DFT results

r2SCAN predicts that Mg_Si in beta-silicon nitride (charge state -2) has a Mg–N interatomic distance (4 closest N neighbours) of 1.94 Å and a Mg–N stretching force constant for the 4 nearest N neighbors of 10.2 eV/Å².
r2SCAN predicts that Mg on In's site in wurtzite InN in P63mc (charge -1) has a Mg–N interatomic distance (4 closest N neighbours) of 2.10 Å and a Mg–N stretching force constant for the 4 nearest N neighbors of 4.0 eV/Å².